HSE06 hybrid DFT predicts that the (Sn<sub>In</sub>–V<sub>In</sub>) defect complex in InGaZnO<sub>4</sub> in #10 (Ga and Zn ordered in rows, charge -1, spin 1/2, on the In site with 6 O at a mean 2.19 Å and the In site with 6 O at a mean 2.19 Å, about C1 symmetry, nucleus: In with 6 O at 2.09 to 2.26 Å, 2.23 Å from the atom with the most spin) (remark: the isotropic part lacks core polarization) has a principal ¹¹⁵In hyperfine coupling constant of smallest magnitude of -75.9 MHz, a ¹¹⁵In A-tensor principal component (middle in magnitude) of -77.0 MHz and a ¹¹⁵In HFC tensor principal value of greatest magnitude of -82.9 MHz. HSE06 hybrid DFT predicts that the V<sub>In</sub> defect in bixbyite In<sub>2</sub>O<sub>3</sub> (charge +2, spin 3/2, on the In site with 6 O at a mean 2.19 Å, about C2 symmetry, nucleus: In with 6 O at 2.10 to 2.27 Å, 2.27 Å from the atom with the most spin, mean of 2 alike) (remark: a lower, rearranged state exists; the state is in doubt; the ground state is unsure; the isotropic part lacks core polarization) has a principal ¹¹⁵In hyperfine coupling constant of smallest magnitude of -29.4 MHz, a ¹¹⁵In A-tensor principal component (middle in magnitude) of -29.7 MHz and a ¹¹⁵In HFC tensor principal value of greatest magnitude of -30.8 MHz.